First-principles data

r2SCAN+rVV10 run on amorphous SiO2 surface model (OH coverage = 4.1 nm⁻²), loss peak (mostly the Si-O stretch of O bonded to Hf and Si) in the infrared difference spectrum (after less before, reacting groups only, field normal to the surface, 20 cm-1 line width) of the step O-H* + O-Hf(NEtMe)3* → (O)2Hf(NEtMe)2* + HNEtMe (earlier: Hf(NEtMe)4 binds at O-H and loses NEtMe as HNEtMe), cell covering 1.5 square nanometres (remark: such values missed their lab check in r2SCAN+rVV10; one small patch, and a learned potential made the glass; the product may have lower forms) finished: harmonic frequency = 984 cm⁻¹
DFT-r2SCAN run on nitrogen substituting for oxygen in amorphous InGaZnO4, parent site O, CN = 4: Ga (2.02 Å), In (2.11, 2.16, 2.29 Å) (remark: a learned potential made the glass; not checked against measurements, and a related check on crystals missed; a single hole may be bound too weakly; one site in one model; includes a lasting rearrangement of the glass) finished: donor level (+/0) below Ec = 0.68 eV, donor level (+/0) above Ev = 0.86 eV
DFT (LDA) run on ZrO2:Pb (Pca2₁, 9.38% cation-site substitution, 4.69% of O sites vacant for charge balance), 0 GPa, Zr29Pb3O61 quasirandom supercell, single configuration, single domain, 1-axis on the long axis, 3-axis on the polarization vector as defined from cubic fluorite (remark: not checked against measurements) finished: piezoelectric tensor element e33 = -1.98 C m⁻², piezoelectric tensor element e31 = -1.19 C m⁻², piezoelectric tensor element e32 = -2.57 C m⁻², piezoelectric tensor element e15 = -0.16 C m⁻², piezoelectric tensor element e24 = 0.71 C m⁻²
r2SCAN+rVV10 run on adsorbate-free Si(100) with p(2×2) dimer buckling, reaction Si3H8 → Si2H5* + SiH3*, cell footprint 1.18 nm² finished: length of the new Si-Si bond in the product (shortest of 3) = 2.31 Å, length of the new Si-Si bond in the product (longest of 3) = 2.34 Å, length of the new Si-H bond in the product = 1.62 Å
transition-state theory on r2SCAN+rVV10 run on amorphous MoO3 with an OH density of 4.1 nm⁻², as a model of native Mo oxide, reaction O-H* + Hf(NO3)4 → O-Hf(NO3)3* + HNO3, lateral cell area 1.46 nm², under 10 Pa of gas (remark: this method missed its lab check on sticking probabilities; a structure isn't fully relaxed; one patch of a glass that a learned potential made) finished: log10(r_net / s⁻¹) per site at 150 °C, competing reactions neglected = 4.1, log10(r_net / s⁻¹) per site at 250 °C, competing reactions neglected = 4.0, log10(r_net / s⁻¹) per site at 350 °C, competing reactions neglected = 3.7, log10(r_net / s⁻¹) per site at 450 °C, competing reactions neglected = 3.1
DFT-r2SCAN run on amorphous In-Zn oxide (In:Zn = 2:1), In atom (bonded to 5 O; 3.66 Å from the defect) at interstitial H (charge -1; as H on metal; nearest metals In at 1.8 Å, In at 1.9 Å, Zn at 2.9 Å, In at 3.0 Å and Zn at 3.4 Å) (remark: not checked against measurements; a learned potential made the glass; usually not the lowest form at this charge; without the cell's charged background, about 0.2 eV higher per unit of positive charge; with the core hole its sign may differ) finished: initial-state In 1s binding energy relative to the average for indium in the defect-free film = -0.12 eV, change in the atom's initial-state In 1s binding energy on introducing the defect = -0.01 eV
r2SCAN+rVV10 run on Ru(0001), with a quarter layer of O in hcp hollows (2×2), surface Ru atom (bonded to O and 9 Ru, and to Cl of the adsorbate; 1.1 Å below the adsorbate-free surface's top heavy atom; one of 2 alike) beside reacted MoOCl4 (split into Cl3MoO (on O and Ru) and Cl (on Ru)), coverage 0.99 per nm² (remark: other products may be lower) finished: internuclear distance of the ruthenium-oxygen bond = 2.02 Å, shortest Ru-Ru bond distance = 2.57 Å, longest Ru–Ru bond = 2.86 Å, Ru–Cl bond length to the adsorbate = 2.51 Å
r2SCAN+rVV10 run on amorphous HfAl2O5, reaction Hf-O + H2O → Hf-OH + H-O of one molecule with one Hf-O bond, at one 3.89 Å bond picked for a low transition state and for a low product, with the attacked Hf bonded to 6 O, and the leaving O to 1 Al and 2 Hf at angles of 64°, 67° and 134° to the bond, in the product (remark: a learned potential made the glass; other bonds change too; the molecule falls apart with next to no barrier; the attacked bond doesn't fully break) finished: separation between the Hf under attack and the departing O = 3.82 Å, Hf(attacked)–O(molecule) distance = 2.18 Å, separation of the migrating hydrogen from the molecule-derived oxygen = 1.60 Å, distance d(O–H) between the leaving and transferred atoms = 1.00 Å